{"formula": "CdNaF3", "sg": "R3c", "case": "uniaxial ε_[11-20] = +2%, ε_⊥ = 0", "xc": "HSE06", "strong optical absorption onset E_onset at 10 μm⁻¹ [eV]": 6.876, "reflectance at 589 nm [%]": 2.470, "optical constant n at 589 nm": 1.373, "optical constant k at λ = 589 nm": 0.000, "optical constant n at 193 nm": 1.585, "optical constant k at λ = 193 nm": 0.042}
{"formula": "Sc3LaSe6", "sg": "Imm2", "xc": "HSEsol", "calculated direct band gap [eV]": 1.404}
{"formula": "ScAl3N4", "sg": "R3m", "xc": "r2SCAN", "Hill-averaged shear modulus G_H [GPa]": 62.03, "E_Hill [GPa]": 167.7, "elastic stiffness coefficient c11 [GPa]": 343.1, "elastic stiffness coefficient c12 [GPa]": 121.1, "elastic stiffness coefficient c13 [GPa]": 87.78}
{"formula": "WN", "sg": "Pnma", "xc": "SCAN", "electronic density of states near the Fermi level (within about 0.2 eV) [states/eV per atom]": 0.383}
{"formula": "GeH2ClI", "sg": "Pna21", "case": "at 6 GPa", "xc": "r²SCAN0", "calculated energy gap [eV]": 5.09}
{"formula": "W2Mo2SeTe7", "sg": "P3m1", "case": "+2% uniaxial strain along [1-100]", "xc": "evGW0@PBEsol", "calculated energy gap [eV]": 0.83}
{"formula": "Al4CoAg5", "sg": "P4/mmm", "case": "constrained to the Ir5CoAl4 lattice", "xc": "PBEsol+DMFT", "maximum PM-phase persistent d-shell moment [μ_B]": 0.724, "max. d-shell μ_inst [μ_B]": 1.478, "effective mass enhancement": 1.906}
{"formula": "RbCaCO3F", "sg": "P-6m2", "xc": "LDA", "remark": "doubtful", "hole effective mass (harmonic mean over directions) [m₀]": 1.441}
{"formula": "SmAuO2", "sg": "R-3m", "xc": "MACE-MPA-0 (machine-learned potential)", "bulk modulus B [GPa]": 105}
{"formula": "Cr2NiAu", "sg": "P4/mmm", "xc": "HSE06", "remark": "doubtful: it includes the strain energy of another functional's geometry", "ΔE_f [eV atom⁻¹]": 0.12}
{"formula": "VMnIr2", "sg": "P4/mmm", "xc": "WC", "net magnetic moment μ [Bohr magnetons per atom]": 0.38}
{"formula": "CrZr6Sb2", "sg": "P-62m", "case": "[1-100] axis strained uniaxially by -1.5%", "xc": "MVS", "calculated energy gap [eV]": 0.00}
{"formula": "PdRu3Sc4", "sg": "I41/amd", "xc": "r2SCAN", "volume per atom [Å3/atom]": 16.7}
{"formula": "Rh3Zr2Hf", "sg": "Immm", "case": "biaxial ε_∥ = -1.5%, (001) plane", "xc": "SevenNet-0 (machine-learned potential)", "volume per atom [Å3/atom]": 18.3}
{"formula": "cubic potassium niobium oxide", "case": "[001] axis strained uniaxially by +1%", "xc": "AK13", "strong optical absorption onset E_onset at 10 μm⁻¹ [eV]": 2.718, "reflectance at 589 nm [%]": 20.36, "optical constant n at 589 nm": 2.645, "optical constant k at λ = 589 nm": 0.000, "optical constant n at 193 nm": 1.579, "optical constant k at λ = 193 nm": 0.737, "lab value": "unstrained KNbO3 (Amm2): refractive index = 2.3"}
{"formula": "HgNiC6N6", "sg": "Fm-3m", "xc": "PBEsol", "bulk modulus B [GPa]": 49}
{"formula": "Cs2SiS3", "sg": "C2/m", "case": "+3% uniaxial strain along [100]", "xc": "PBEsol", "volume per atom [Å3/atom]": 33.0}
{"formula": "OsCrTa2", "sg": "P4/mmm", "xc": "r2SCAN", "elastic stiffness coefficient c13 [GPa]": 165.0, "elastic stiffness coefficient c33 [GPa]": 498.1, "elastic stiffness coefficient c44 [GPa]": 95.76, "Hill-averaged Poisson ratio": 0.305, "aggregate compressional wave velocity V_P [km/s]": 5.159, "S-wave velocity of the polycrystalline material [km/s]": 2.732}
{"formula": "Mo5MgSe8", "sg": "F-43m", "xc": "GFN1-xTB (tight binding)", "elastic stiffness coefficient c11 [GPa]": 63.41, "elastic stiffness coefficient c12 [GPa]": 80.56, "elastic stiffness coefficient c44 [GPa]": -17.87}
{"formula": "IrLa2O5", "sg": "I4/m", "case": "biaxial ε_∥ = +1.6%, (100) plane", "xc": "optB88-vdW", "electronic density of states near the Fermi level (within about 0.4 eV) [states/eV per atom]": 0.629}
{"formula": "OsBaGeO6", "sg": "P312", "xc": "TPSS", "remark": "doubtful: the gap is so narrow that the bands may be crossed or inverted", "calculated energy gap [eV]": 0.12}
{"formula": "La2NiGa10", "sg": "I4/mmm", "case": "+3% biaxial strain in the (100) plane", "xc": "r2SCAN", "electronic density of states near the Fermi level (within about 0.4 eV) [states/eV per atom]": 0.255, "average in-plane normal stress (+ tensile, − compressive) [GPa]": 3.606}
{"formula": "RuRe3", "sg": "Imm2", "case": "[001] axis strained uniaxially by -3.6%", "xc": "r2SCAN", "volume per atom [Å3/atom]": 14.2}
{"formula": "NiPtBa2O6", "sg": "Fm-3m", "xc": "LDA", "net magnetic moment μ [Bohr magnetons per atom]": 0.00}